Simulation summary

According to r2SCAN on HSE06 geometries, the C_{N}–Ga_{Al} complex in wurtzite AlN (#186) (q = 0, S = 1/2, approximately C1 symmetry) has a total spin population on the Al atoms of 0.13 electrons, a total spin population on the C atoms of 0.60 electrons, a total spin population on the Ga atoms of 0.00 electrons and a total spin population on the N atoms of 0.28 electrons. At the DD-PBE0 on HSE06 geometries level, the point defect Ir_{Al} in α-Al2O3 (#167) (Q = +2, S = 1, ~C1) shows a total spin population on the Al atoms of 0.02 electrons, a total spin population on the Ir atoms of 1.27 electrons and a total spin population on the O atoms of 0.70 electrons.